First-principles data

- TlSn(SO4)2 (#148): r²SCAN abs(CQ) for S 4.47 MHz, highest S NQR frequency 2.23 MHz
- La2Pd2In (#65): r²SCAN abs(CQ) for Pd 248 MHz, highest Pd NQR frequency 66.5 MHz, EFG tensor eigenvalue Vzz for In -12.1 ×10²¹ V/m², asymmetry parameter η of the In EFG tensor 0.40, abs(CQ) for In 226 MHz, highest In NQR frequency 37.2 MHz
- RbK2Au3Sb2 (#166): r2SCAN+rVV10 abs(CQ) for K 2.20 MHz, highest K NQR frequency 1.10 MHz, EFG tensor eigenvalue Vzz for Sb 3.03 ×10²¹ V/m², asymmetry parameter η of the Sb EFG tensor 0.00, abs(CQ) for Sb 39.8 MHz, highest Sb NQR frequency 11.9 MHz
- C18H10Ca2CuO14 (#2): r2SCAN+rVV10 abs(CQ) for Cu 42.5 MHz, highest Cu NQR frequency 21.3 MHz
- Sc2Mg3Hf2 (#65): r²SCAN abs(CQ) for Hf 853 MHz, highest Hf NQR frequency 182 MHz
- LaRh2Ge (Cmcm): r²SCAN abs(CQ) for Ge 18.2 MHz, highest Ge NQR frequency 3.03 MHz
- Zr5Bi3N (#193): r²SCAN abs(CQ) for N 0.194 MHz, highest N NQR frequency 0.145 MHz
- RbCeGeS4 (#11): r2SCAN+rVV10 abs(CQ) for Ge 12.2 MHz, highest Ge NQR frequency 2.02 MHz
- RbLaMgTe3 (#63): r2SCAN+rVV10 abs(CQ) for La 28.4 MHz, highest La NQR frequency 6.05 MHz, EFG tensor eigenvalue Vzz for Mg -1.00 ×10²¹ V/m², asymmetry parameter η of the Mg EFG tensor 0.08, abs(CQ) for Mg 4.79 MHz, highest Mg NQR frequency 1.44 MHz
- Rb2KSbS4 (#121): r2SCAN+rVV10 abs(CQ) for K 4.60 MHz, highest K NQR frequency 2.30 MHz, EFG tensor eigenvalue Vzz for Sb -0.39 ×10²¹ V/m², asymmetry parameter η of the Sb EFG tensor 0.00, abs(CQ) for Sb 5.17 MHz, highest Sb NQR frequency 1.55 MHz
- C9H20LiN3O2S (P-1): r2SCAN+rVV10 abs(CQ) for S 4.62 MHz, highest S NQR frequency 2.62 MHz
- K2CuCrSe4 (#70): r2SCAN+rVV10 abs(CQ) for Cu 14.6 MHz, highest Cu NQR frequency 7.38 MHz, EFG tensor eigenvalue Vzz for Cr 1.25 ×10²¹ V/m², asymmetry parameter η of the Cr EFG tensor 0.34, abs(CQ) for Cr 4.52 MHz, highest Cr NQR frequency 2.30 MHz